Calculated properties

Crystal  Space group  System  Method  Remark  Result
alpha-Al2O3  R-3c  C on O's site next to a vacancy of O, net spin 1 μB at charge -1 and 0 μB at charge -2, in a metastable form at charge -1  r2SCAN meta-GGA  such barriers missed their lab check, and real ones can be far lower  classical barrier for electron capture at charge state -1 (configuration-coordinate diagram) 0.53 eV; Marcus-theory energy barrier to electron capture, initial charge -1 0.56 eV; non-radiative hole-capture barrier by Marcus theory, starting from charge state -2 1.50 eV
OH-terminated α-cristobalite SiO$_{2}$(101) with 4.9 single Si-OH groups per nm²  -  band of the Si-O stretch of OH bonded to Si (one mode per cell) at the reacting site after the step O-H* + InMe3 → O-InMe2* + CH4, supercell cross-section 1.6 nm²  DFT (PBEsol)  not checked against measurements; the product may have lower forms  infrared intensity I$_{⊥}$ (per cell, field perpendicular to the surface plane) 31 km/mol
HCO on Cp-precovered Ir(211) (1.6 Cp/nm²)  -  cell cross-section 1.82 nm^2  RPBE//rev-vdW-DF2  the same calculation in rev-vdW-DF2 missed its lab check on clean surfaces  ΔE$_{f}$ (vs. CH$_{4}$(g), H$_{2}$O(g), H$_{2}$(g)) 1.23 eV
5-fold site on the ScF$_{3}$(100) surface  -  ligand transfer F* + HI → I* + HF, which hands I to a top Sc atom (originally bonded to 5 F), 1.62 nm^2 surface supercell  r2SCAN+rVV10  the saddle covers only a later part of the step; the saddle may be that of another motion  q$_{TS}$(Sc) of the reacting atom (Bader) 2.22 e; q$_{TS}$(F) of the reacting atom (Bader) -0.74 e; q$_{TS}$(H) of the reacting atom (Bader) 0.75 e; q$_{TS}$(I) of the reacting atom (Bader) -0.61 e
reaction CH$_{3}$CH(CH$_{3}$)OH* → CH$_{3}$CH(CH$_{2}$)OH* + H* on Mo(110) with 1.1 toluene per nm² preadsorbed  -  cell cross-section 1.75 nm^2  r2SCAN+rVV10//rev-vdW-DF2  the same calculation in rev-vdW-DF2 missed its lab check on clean surfaces' barriers; any barrier to entering the layer is left out  transition-state energy relative to the gas-phase reactant -0.24 eV
monoclinic zirconium oxide  P2$_{1}$/c  complex formed by a Sr atom occupying a Zr lattice site and a N atom occupying an O lattice site ($\mathrm{Sr_{Zr}}$–$\mathrm{N_{O}}$), charge +2, spin 1/2, on the O site with 3 Zr at a mean 2.09 Å, about C1 symmetry, nucleus: Zr with 6 O at 2.07 to 2.20 Å and 1 N at 2.41 Å, 2.41 Å from the atom with the most spin  HSE06 hybrid DFT  the isotropic part is numerically unsure by about 3 MHz; the isotropic part lacks core polarization  smallest-magnitude principal value of the ⁹¹Zr hyperfine tensor 6.19 MHz; zirconium-91 principal hyperfine coupling (intermediate in magnitude) 6.61 MHz; ⁹¹Zr principal hyperfine coupling constant of largest magnitude 8.50 MHz
zinc-blende GeSi  -  Cd atom occupying a Si lattice site ($\mathrm{Cd_{Si}}$), ordered model, q = -2, without phonon-carrier scattering  PBEsol (partly with r2SCAN force constants) + T-matrix and Boltzmann transport  the same calculation in r2SCAN missed its lab check on dopants that give free carriers; the real, disordered material conducts heat much less well  defect density required to reduce the lattice thermal conductivity by 10% at 300 K 9.5e+17 cm⁻³; defect density required to reduce the lattice thermal conductivity by 50% at 300 K 3.4e+19 cm⁻³
amorphous Si3N4 with 4.3 NH2 and 4.3 NH per nm²  -  O atom (in a molecule with no bond to the surface; bonded to H and C; accepting an H bond from N, donating an H bond to N) of intact adsorbed acetic acid, coverage 0.86 per nm²  r2SCAN ΔSCF on r2SCAN+rVV10 geometries  its lab check passed, but had no case like this; one small patch, and a learned potential made the glass; the surface is metastable, as it has a lower form  O 1s core ionization energy (relative to the vacuum level of the surface with no adsorbate, calibrated using one experimental peak) 536.91 eV
aqueous H$_{2}$O$_{2}$/NH$_{3}$ oxidation of the corner SiF-Si bond on an H-terminated Si10 cage representing Si(111)  -  3 extra waters included explicitly, relative to the preassociated etchant at 1 M, multistep oxidation path  ωB97M-V/SMD//B3LYP-D4  this method missed its lab check  reactant complex (RC) electronic energy relative to infinitely separated reactants -28.5 kJ/mol; TS1 electronic energy relative to infinitely separated reactants (Si-O bond forming, H transferring) -8.4 kJ/mol; ΔE$_{el}$(separated reactants → intermediate adduct) -46.7 kJ/mol; relative electronic energy of TS2 (Si-O forming, Si-Si breaking, O-O breaking, H transfer) vs. separated reactants -28.7 kJ/mol; electronic energy of the post-reaction complex with respect to the separated reactants -567.0 kJ/mol
amorphous multicomponent oxide with In, Ga and Zn cations in a mole ratio of 1:4:1  -  O atom (bonded to 1 In and 2 Ga; 3.99 Å from the defect) at interstitial H (charge +1; as a hydroxyl; nearest metals Ga at 2.3 Å, Zn at 2.4 Å, Zn at 2.4 Å, Ga at 2.7 Å and Ga at 3.0 Å)  HSE06 on r2SCAN geometries  such values missed their lab check; a learned potential made the glass  ¹⁷O quadrupolar coupling constant C_Q 5.76 MHz
elemental silicon  -  complex formed by the F interstitial and a substitutional Zn atom ($\mathrm{F_{i}}$–$\mathrm{Zn_{Si}}$), N↑ − N↓ equivalent to 1 μB at q = 0 and 0 μB at q = -1  DD-r2SCAN  -  mass-weighted displacement ΔQ between charge states 0 and -1 1.61 amu^½ Å; peak atomic displacement for the 0/-1 charge-state pair 0.16 angstrom
β-ZrF4(-111)  -  ligand transfer F* + Al(CH3)3 → CH3* + AlF(CH3)2, which hands CH3 to a top Zr atom (originally bonded to 6 F), 1.80 nm² cell  RPBE//r2SCAN+rVV10  r2SCAN+rVV10 missed its lab check on barriers; a higher saddle may lie on the way; a lower path may exist; a more strongly bound state lies off this path  highest overall barrier between any state and a later state, with the desorption step counted 0.75 eV
InGaZnO$_{4}$ in the amorphous phase  -  Ga atom (bonded to 5 O; to 4 O without the defect; 3.53 Å from the defect) at interstitial H (charge +1; as a hydroxyl; nearest metals Ga at 2.3 Å, In at 2.5 Å, Zn at 2.5 Å, In at 2.8 Å and In at 3.4 Å)  LAK on r2SCAN geometries  such values missed their lab check; a learned potential made the glass; includes a lasting rearrangement of the glass  ⁷¹Ga C_Q 12.3 MHz
CH$_{3}$ on Ru(0001) in the presence of 5.9 nm⁻² of preadsorbed CH$_{3}$  -  cell cross-section 1.02 nm^2  rev-vdW-DF2  -  d$_{min}$(C–Ru), adsorbate C to surface Ru 2.16 angstrom; C–H bond distance in the adsorbate 1.10 angstrom
amorphous In-Ga-Zn oxide (In:Ga:Zn = 2:3:1)  -  Ga atom (bonded to 4 O; 2.59 Å from the defect) at interstitial H (charge +1; as a hydroxyl; nearest metals Ga at 2.4 Å, Ga at 2.6 Å, In at 2.7 Å, Ga at 2.8 Å and Ga at 3.0 Å)  LAK on r2SCAN geometries  such values missed their lab check; a learned potential made the glass  ⁷¹Ga C_Q 20.0 MHz
amorphous In-Ga-O with In:Ga = 3:1  -  O atom (bonded to 2 In and 1 Ga; 3.87 Å from the defect) at an O vacancy (charge 0; the missing O was bonded to 2 In and 2 Ga; nearest metals Ga at 1.7 Å, In at 2.3 Å, Ga at 2.4 Å, In at 2.5 Å and Ga at 3.5 Å)  r2SCAN meta-GGA  not checked against measurements; a learned potential made the glass; the structure isn't a minimum in HSE06; it may ionize in a larger cell; with the core hole its sign may differ  initial-state oxygen 1s core-electron binding energy minus its mean value in the film without defects 0.10 eV; O 1s BE shift (initial state only, same atom, defective minus pristine) 0.17 eV
HfO2  Pca21  Sr on Hf's site next to Sr on Hf's site, in its lowest form at each charge  HSE06 hybrid DFT  the supercell may bias an open shell's anisotropy; not checked against measurements  shift of the defect formation energy on -1.5% hydrostatic volume change, q = -1, Fermi level pinned at the valence band maximum 586 meV; shift of the defect formation energy on +1.5% hydrostatic volume change, q = -1, Fermi level pinned at the valence band maximum -569 meV; change in defect formation energy at -2% biaxial strain in the (001) plane for charge state -1, with the Fermi level at the VBM 870 meV; change in defect formation energy at +2% biaxial strain in the (001) plane for charge state -1, with the Fermi level at the VBM -884 meV; ΔE^f (q = -1, E$_{F}$ = E$_{v}$, σ ∥ [100], ε = -1%) 98 meV; ΔE^f (q = -1, E$_{F}$ = E$_{v}$, σ ∥ [100], ε = +1%) -103 meV
gaseous Ni(CO)2(N2)  -  name: dicarbonyl(dinitrogen)nickel  binary-encounter-Bethe (BEB) theory on G0W0 levels//ωB97X-D3(BJ)  not checked against measurements  total electron-impact ionization cross section at the peak 13.4 Å²; electron impact energy at maximum σ$_{ion}$ 103 eV
Ti2CN  I41/amd  B migration by the interstitial mechanism, at the highest saddle for diffusion within the (001) plane, B next to 1 N and 1 C  r2SCAN meta-GGA  rough, from a coarse k-mesh  relaxation volume 10.6 Å³
the aqueous cleavage of the Ga-Sb bond of GaCl2(H2O)-SbH2 (a cluster model of GaSb) by OH⁻  -  3 further explicit waters, etchant at 1 mol/L, hydrolysis  r2SCAN-D4/SMD//B3LYP-D4  this method missed its lab check; includes the metal's uptake of water; the metal may hold too few waters  ΔG(separated reactants → reactant complex) at 25 °C -62.2 kJ/mol; TS1 Gibbs energy minus the sum of the isolated reactant Gibbs energies (Ga-O formation, Ga-Sb scission, T = 25 °C) 31.9 kJ/mol; free energy of intermediate INT relative to the separated reactants, cleaved bond and no new ligand other than water on the metal, 25 °C 11.6 kJ/mol; free energy of the hydrogen-transfer transition state TS2 with respect to the isolated reactants at 25 °C 10.8 kJ/mol; G(product complex) − G(separated reactants) at 25 °C -49.1 kJ/mol
gaseous Mo(OH)  -  name: hydroxomolybdenum  binary-encounter-Bethe (BEB) theory on G0W0 levels//ωB97X-D3(BJ)  not checked against measurements  total electron-impact ionization cross section at the peak 9.04 Å²; electron impact energy at maximum σ$_{ion}$ 68 eV
bare monoclinic WO$_{3}$(001)  -  reaction N2H4 → NHNH2* + H* (dissociative adsorption), periodic surface cell, 1.08 nm²  transition-state theory on RPBE//r2SCAN+rVV10  r2SCAN+rVV10 missed its lab check on barriers; charge probably enters the slab's conduction band, so it's sensitive to the k-mesh and method  log10 of the gas-surface reaction rate in s⁻¹ per free site at a reactant gas pressure of 1 Torr and 400 °C -1.8; log k (base 10, s⁻¹) referenced to the adsorbed state, T = 100 °C 1.2; log k (base 10, s⁻¹) referenced to the adsorbed state, T = 200 °C 3.7; log k (base 10, s⁻¹) referenced to the adsorbed state, T = 300 °C 5.3; log k (base 10, s⁻¹) referenced to the adsorbed state, T = 400 °C 6.4
CH$_{3}$OH(ads) → CH$_{3}$O(ads) + H(ads) on HfN(100) with mixed Hf/N termination  -  -  harmonic transition-state theory on rev-vdW-DF2  this method missed its lab check on barriers  log10(k$_{1}$/s⁻¹), forward step, T = 200 °C 10.4; log10(k$_{1}$/s⁻¹), forward step, T = 300 °C 10.8; log10(k$_{1}$/s⁻¹), forward step, T = 400 °C 11.1; log10 of the reverse rate coefficient in s⁻¹ per surface site at 300 °C, for unit coverages of the reacting species -3.4; log10 of the reactive sticking coefficient at 300 °C 0.0
Co atom inserted into amorphous SnO$_{2}$  -  q = +3, midgap Fermi level, mean over the most stable site in each supercell  r2SCAN meta-GGA  not checked against measurements; a learned potential made the glass  solution energy referenced to bulk Co -2.74 eV; E$_{sol}$ (ref. free Co atom) -7.37 eV